First-principles data

Calculations on CuIn2Al3O8 (Cm) (+1.6% biaxial strain in the (001) plane) with MACE-MPA-0 (machine-learned potential) yield an energy relative to the unstrained structure of 4.092 meV atom⁻¹ and a mean in-plane normal stress in the tension-positive convention of 3.600 GPa.
With PET-OMat-S (machine-learned potential), we obtain for wurtzite-stannite MgCu₂SiSe₄ (uniaxially strained by -1.5% along [100]) an energy relative to the unstrained structure of 1.060 meV atom⁻¹ and a uniaxial stress σ (positive in tension) of -0.991 GPa.
With DFT (PBE), we obtain for ordered Ge₀.₁₂₅Si₀.₈₇₅ (No. 115) ((001)-plane biaxial strain: -3%, cell clamped out of plane) an energy relative to the unstrained structure of 25.47 meV atom⁻¹ and a mean in-plane normal stress in the tension-positive convention of -6.921 GPa.
With rev-vdW-DF2, we obtain for O3-NaScO2 (R-3m) (+4.5% biaxial strain in the (0001) plane) an energy relative to the unstrained structure of 43.44 meV atom⁻¹ and a mean in-plane normal stress in the tension-positive convention of 12.32 GPa.
Calculations on a free-standing 2D crystal of BiSbTe₃ (under an in-plane biaxial strain of +1.5%) with DFT (PBE) yield an energy relative to the unstrained structure of 2.882 meV atom⁻¹ and an average in-plane stress (tensile positive) of 0.998 N/m.
Calculations on HoCoCd₂Ga₃ (No. 115) ((001)-plane biaxial strain: +3%, cell clamped out of plane) with MACE-MPA-0 (machine-learned potential) yield an energy relative to the unstrained structure of 17.08 meV atom⁻¹ and a mean in-plane normal stress in the tension-positive convention of 4.329 GPa.
Calculations on ordered Ge₁.₅Si₁.₅N₄ (No. 174) ([11̄00] axis strained by +3%, remaining dimensions unchanged) with DFT (PBEsol) (remark: doubtful) yield an energy relative to the unstrained structure of 10.13 meV atom⁻¹.
With SevenNet-0 (machine-learned potential), we obtain for CsAg₂In₂As₃ (No. 115) ((001)-plane biaxial strain: +0.75%) an energy relative to the unstrained structure of 0.322 meV atom⁻¹ and a mean in-plane normal stress in the tension-positive convention of 0.248 GPa.
With DFT (PBE), we obtain for Ge5SiN8 (Pm) (+0.75% uniaxial strain along [010]) an energy relative to the unstrained structure of 0.758 meV atom⁻¹ and a uniaxial stress σ (positive in tension) of 2.752 GPa.
Calculations on ZnSnO₃ (No. 12) ((100)-plane biaxial strain: +0.8%) with PET-OMat-S (machine-learned potential) yield an energy relative to the unstrained structure of 0.851 meV atom⁻¹ and a mean in-plane normal stress in the tension-positive convention of 1.349 GPa.
With DFT-LDA, we obtain for Mo4SeTe7 (P3m1) (+1% uniaxial strain along [1-100]) an energy relative to the unstrained structure of 0.969 meV atom⁻¹ and a uniaxial stress σ (positive in tension) of 1.283 GPa.
With spline MEAM (force field), we obtain for Ti (No. 225) ([110] axis strained by +1.6%, remaining dimensions unchanged) an energy relative to the unstrained structure of 2.216 meV atom⁻¹ and a uniaxial stress σ (positive in tension) of 2.428 GPa.
Calculations on ordered Ge₀.₇₅Si₀.₂₅ (No. 12) ((001)-plane biaxial strain: -3%) with Tersoff (force field) yield an energy relative to the unstrained structure of 22.75 meV atom⁻¹ and a mean in-plane normal stress in the tension-positive convention of -5.726 GPa.
With MACE-MPA-0 (machine-learned potential), we obtain for SrRuO3 (I4/mcm) (-2.4% biaxial strain in the (100) plane, other dimensions held) an energy relative to the unstrained structure of 18.12 meV atom⁻¹ and a mean in-plane normal stress in the tension-positive convention of -10.21 GPa.
With MACE-MPA-0 (machine-learned potential), we obtain for CrMnV₂O₈ (No. 12) ((001)-plane biaxial strain: +1%, cell clamped out of plane) an energy relative to the unstrained structure of 1.783 meV atom⁻¹ and a mean in-plane normal stress in the tension-positive convention of 2.239 GPa.
Calculations on ordered In₀.₇₅Ga₀.₂₅P₀.₂₅As₀.₇₅ (No. 160) (uniaxially strained by -3% along [112̄0]) with PW91 yield an energy relative to the unstrained structure of 5.843 meV atom⁻¹ and a uniaxial stress σ (positive in tension) of -2.302 GPa.
Calculations on NiCoPt₂ (No. 65) ((010)-plane biaxial strain: -1%) with EAM (force field) yield an energy relative to the unstrained structure of 1.300 meV atom⁻¹ and a mean in-plane normal stress in the tension-positive convention of -1.631 GPa.
Calculations on beta-Ga2O3 (C2/m) (+1% uniaxial strain along [010]) with GFN1-xTB (tight binding) yield an energy relative to the unstrained structure of 0.489 meV atom⁻¹ and a uniaxial stress σ (positive in tension) of 1.451 GPa.
Calculations on ordered In₀.₅Ga₀.₅P₀.₅As₀.₅ (No. 6) ((100)-plane biaxial strain: +3%, cell clamped out of plane) with PET-OMat-S (machine-learned potential) yield an energy relative to the unstrained structure of 19.02 meV atom⁻¹ and a mean in-plane normal stress in the tension-positive convention of 3.776 GPa.
Calculations on Chevrel-phase BaMo₆S₈ ((0001)-plane biaxial strain: -1.5%) with MACE-MPA-0 (machine-learned potential) yield an energy relative to the unstrained structure of 2.477 meV atom⁻¹ and a mean in-plane normal stress in the tension-positive convention of -1.383 GPa.
With MACE-MPA-0 (machine-learned potential), we obtain for NaLiTa2O6 (R3) (-3% uniaxial strain along [1-100]) an energy relative to the unstrained structure of 6.229 meV atom⁻¹ and a uniaxial stress σ (positive in tension) of -5.773 GPa.
Calculations on GaAl3O6 (Cm) (+1.5% biaxial strain in the (001) plane) with PET-MAD-S 1.6 (machine-learned potential) yield an energy relative to the unstrained structure of 5.358 meV atom⁻¹ and a mean in-plane normal stress in the tension-positive convention of 5.808 GPa.
With MACE-MPA-0 (machine-learned potential), we obtain for ordered GaP₀.₅As₀.₅ (No. 115) (shear strain of +1.5% between the [110] and [001] directions) an energy relative to the unstrained structure of 0.790 meV atom⁻¹ and a shear component of the stress tensor of 0.758 GPa.
Calculations on Al₂O₃ (No. 160) ((0001)-plane biaxial strain: +1.5%, cell clamped out of plane) with DFT-LDA yield an energy relative to the unstrained structure of 7.515 meV atom⁻¹ and a mean in-plane normal stress in the tension-positive convention of 9.010 GPa.
Calculations on RbPb₂I₅ (No. 140) ((110)-plane biaxial strain: +0.75%) with PET-MAD-S 1.6 (machine-learned potential) yield an energy relative to the unstrained structure of 0.420 meV atom⁻¹ and a mean in-plane normal stress in the tension-positive convention of 0.217 GPa.
With PET-OMAD-S (machine-learned potential), we obtain for a sheet of Tl2ClI (+3% biaxial strain in its plane) an energy relative to the unstrained structure of 8.978 meV atom⁻¹ and an average in-plane stress (tensile positive) of 0.804 N/m.
With DFT (PBE), we obtain for Cs₃La₃Si₂I₄ (No. 9) ((001)-plane biaxial strain: +1%, cell clamped out of plane) an energy relative to the unstrained structure of 1.075 meV atom⁻¹ and a mean in-plane normal stress in the tension-positive convention of 0.364 GPa.
With rev-vdW-DF2, we obtain for h-BN (P63/mmc) (-0.8% uniaxial strain along [11-20]) an energy relative to the unstrained structure of 1.570 meV atom⁻¹ and a uniaxial stress σ (positive in tension) of -6.824 GPa.
Calculations on γ-Ba₄Ta₂O₉ (No. 176) ((0001)-plane biaxial strain: -2.4%) with r2SCAN meta-GGA yield an energy relative to the unstrained structure of 9.847 meV atom⁻¹ and a mean in-plane normal stress in the tension-positive convention of -3.775 GPa.
Calculations on ordered W₀.₅Mo₀.₅SeTe (No. 187) ((0001)-plane biaxial strain: +0.5%) with MACE-MPA-0+D3(BJ) (machine-learned potential) yield an energy relative to the unstrained structure of 0.541 meV atom⁻¹ and a mean in-plane normal stress in the tension-positive convention of 0.770 GPa.
Calculations on chalcopyrite CuGaTe₂ (No. 122) ((001)-plane biaxial strain: +0.8%) with PW91 yield an energy relative to the unstrained structure of 0.824 meV atom⁻¹ and a mean in-plane normal stress in the tension-positive convention of 0.559 GPa.
With MACE-MPA-0+D3(BJ) (machine-learned potential), we obtain for ordered HfSn₀.₅Si₀.₅O₄ (No. 119) ((100)-plane biaxial strain: +1.5%) an energy relative to the unstrained structure of 6.270 meV atom⁻¹ and a mean in-plane normal stress in the tension-positive convention of 5.224 GPa.